DFT results

NiAs-type CuSn; the bands' velocities (r²SCAN, with PBEsol's spin-orbit correction); plasma frequency (r2SCAN, with any SOC correction): 8.18 eV
BiIn$_4$Te$_3$ [#221], spin-orbit: if heavy; the bands' velocities (r²SCAN, with PBEsol's spin-orbit correction); plasma frequency (r2SCAN, with any SOC correction): 5.71 eV
PdSbTe [P213], spin-orbit: if heavy; the bands' velocities (r²SCAN, with PBEsol's spin-orbit correction); plasma frequency (r2SCAN, with any SOC correction): 3.59 eV
AuCdSb [#216]; the bands' velocities (r²SCAN, with PBEsol's spin-orbit correction); plasma frequency (r2SCAN, with any SOC correction): 4.38 eV
Y$_4$HfN$_5$ [#79]; the bands' velocities (r²SCAN, with PBEsol's spin-orbit correction); plasma frequency (r2SCAN, with any SOC correction): 4.03 eV
dihafnium nitride [#58]; the bands' velocities (r²SCAN, with PBEsol's spin-orbit correction); plasma frequency (r2SCAN, with any SOC correction): 3.90 eV
Hf6NiSn2 [P-62m]; the bands' velocities (r²SCAN, with PBEsol's spin-orbit correction); plasma frequency (r2SCAN, with any SOC correction): 4.05 eV
Ta$_4$W$_3$Ru [#229], spin-orbit: if heavy; the bands' velocities (r²SCAN, with PBEsol's spin-orbit correction); plasma frequency (r2SCAN, with any SOC correction): 5.18 eV
NaAuSb [#216]; the bands' velocities (r²SCAN, with PBEsol's spin-orbit correction); plasma frequency (r2SCAN, with any SOC correction): 5.14 eV
TaBeB [P-6m2]; the bands' velocities (r²SCAN, with PBEsol's spin-orbit correction); plasma frequency (r2SCAN, with any SOC correction): 1.84 eV
PdSnSe$_2$ [#166], spin-orbit: if heavy; the bands' velocities (r²SCAN, with PBEsol's spin-orbit correction); plasma frequency (r2SCAN, with any SOC correction): 6.09 eV
NaTaB$_4$ [#191]; the bands' velocities (r²SCAN, with PBEsol's spin-orbit correction); plasma frequency (r2SCAN, with any SOC correction): 2.92 eV
cuprostibite (dicopper antimonide); the bands' velocities (r²SCAN, with PBEsol's spin-orbit correction); plasma frequency (r2SCAN, with any SOC correction): 6.37 eV
YTaCo$_4$B$_4$ [#123]; the bands' velocities (r²SCAN, with PBEsol's spin-orbit correction); plasma frequency (r2SCAN, with any SOC correction): 3.85 eV
ScSn2 [I41/amd]; the bands' velocities (r²SCAN, with PBEsol's spin-orbit correction); plasma frequency (r2SCAN, with any SOC correction): 4.21 eV
La$_3$BiO [#221]; the bands' velocities (r²SCAN, with PBEsol's spin-orbit correction); plasma frequency (r2SCAN, with any SOC correction): 5.01 eV
Hf3GaN [Cmcm]; the bands' velocities (r²SCAN, with PBEsol's spin-orbit correction); plasma frequency (r2SCAN, with any SOC correction): 4.02 eV
InHf$_3$N$_2$ [#194]; the bands' velocities (r²SCAN, with PBEsol's spin-orbit correction); plasma frequency (r2SCAN, with any SOC correction): 2.89 eV
TaW [#227]; the bands' velocities (r²SCAN, with PBEsol's spin-orbit correction); plasma frequency (r2SCAN, with any SOC correction): 7.64 eV
Ta$_6$O [#12]; the bands' velocities (r²SCAN, with PBEsol's spin-orbit correction); plasma frequency (r2SCAN, with any SOC correction): 3.94 eV
Rh$_3$Sn$_4$ [#12]; the bands' velocities (r²SCAN, with PBEsol's spin-orbit correction); plasma frequency (r2SCAN, with any SOC correction): 4.64 eV
Ti$_2$NbBi [#123]; the bands' velocities (r²SCAN, with PBEsol's spin-orbit correction); plasma frequency (r2SCAN, with any SOC correction): 3.76 eV
rock-salt yttrium bismuthide [#225]; the bands' velocities (r²SCAN, with PBEsol's spin-orbit correction); plasma frequency (r2SCAN, with any SOC correction): 2.11 eV
LuGa$_3$ [#221]; the bands' velocities (r²SCAN, with PBEsol's spin-orbit correction); plasma frequency (r2SCAN, with any SOC correction): 7.46 eV